Simulation summary

## NiMg4Ca2S7 (#166)
DFT (r2SCAN) results
E(lowest collinear) − E(spin spiral): 2.2 meV per magnetic atom
turn angle per unit length of the magnetic spiral: 206 ° per nm
spin-spiral period: 18 Å
deviation from collinearity of the nearest mutually rotated spins in the spin spiral: 67 °

## HfFeGe (P-62m)
DFT (r2SCAN) results
E(lowest collinear) − E(spin spiral): 0.0 meV per magnetic atom
turn angle per unit length of the magnetic spiral: 0 ° per nm
deviation from collinearity of the nearest mutually rotated spins in the spin spiral: 0.00 °